Calculated properties

crystal & symmetry & case & theory & remark & result \\
\hline
monoclinic InGaZnO$_4$ & P2/m & Al–H complex (Al$_\text{Ga}$–H$_\text{i}$), Ga and Zn ordered in rows, charge +1, C1 but nearly Cs symmetry, local vibrational mode: the 2nd highest of 4, a bend or wag of H across its bond to O & PBEsol at r2SCAN's lattice & - & harmonic wavenumber ν̃ 819 cm⁻¹ \\
amorphous SiO2 with 4.1 OH per nm² & - & band of the bend of CH bonded to two C and Hf (the 6th highest in wavenumber of 6 such; 3 modes per cell) at the reacting site after the step O-H* + O-Hf(C5H5)(NMe2)2* → (O)2Hf(C5H5)(NMe2)* + HNMe2 (earlier: HfCp(NMe2)3 binds at O-H and loses NMe2 as HNMe2), 1.5 nm² cell & rev-vdW-DF2 & such values missed their lab check in r2SCAN+rVV10; one small patch, and a learned potential made the glass; the product may have lower forms & intensity-weighted average harmonic wavenumber 805 cm⁻¹ \\
o-HfO$_2$ & Pca2$_1$ & N–H complex (N$_\text{O}$–H$_\text{i}$), charge 0, at a 3-fold site of O, C1 symmetry, local vibrational mode: the highest of 3, mainly a stretch of N-H & PBEsol at r2SCAN's lattice & - & harmonic wavenumber ν̃ 3288 cm⁻¹ \\
bare (0001)-oriented Ru & - & band of the bend of NH bonded to N and two Ru (the higher in wavenumber of 2 such; one mode per cell) at the reacting site after the step N2H4 → NHNH2* + H* (N2H4 dissociates at a bond to H), 1.0 nm² supercell & DFT (PBEsol) & such values missed their lab check in r2SCAN+rVV10; the product may have lower forms & band position (harmonic approximation) 1274 cm⁻¹ \\